{"formula": "4H-silicon carbide", "case": "Mg_Si–Ge_Si, at the h site of Si and the k site of Si, spin moment 3 μB in charge state +1 and 2 μB in charge state 0", "xc": "DD-r2SCAN", "remark": "the pair isn't bound at some charges; such values missed their lab check", "relaxation energy (charge +1, from the geometry of charge 0) [eV]": 0.31, "Huang Rhys factor (charge +1, from the geometry of charge 0)": 4.8, "effective phonon energy (charge +1, along the +1/0 configuration coordinate) [meV]": 53, "relaxation energy (charge 0, from the geometry of charge +1) [eV]": 0.34, "Huang Rhys factor (charge 0, from the geometry of charge +1)": 5.0, "effective phonon energy (charge 0, along the +1/0 configuration coordinate) [meV]": 59}